[r2SCAN] Zr4O (Pm-3m): shear modulus = 67.4 GPa, Young's modulus = 173 GPa, Poisson ratio = 0.28, density = 6.72 g/cm³, hydrostatic bulk modulus = 131 GPa, universal anisotropy index = 0.37
[r2SCAN] Zn2SnSiN4 (No. 31): shear modulus = 92.5 GPa, Young's modulus = 237 GPa, Poisson ratio = 0.28, density = 5.90 g/cm³, hydrostatic bulk modulus = 181 GPa, universal anisotropy index = 0.19